Crystal	Symmetry	System	Functional	Result
Sc3AlO6	R-3	-	DFT-PBEsol	net moment 0.00 μB/atom
TiTaSi	Fmmm	(101) surface	DFT-r2SCAN	surface energy 2.49 J/m2
Ba2NdRuO6	C2/m	-	DFT-r2SCAN	density 6.66 g/cm³; energy above competing phases -42 meV/atom
AlTa3O9	P-6c2	-	an optimally tuned hybrid (PBE-based)	tuned share of exact exchange at short range 28.5 %; spread of the Wannier function that it's tuned on 1.01 Å²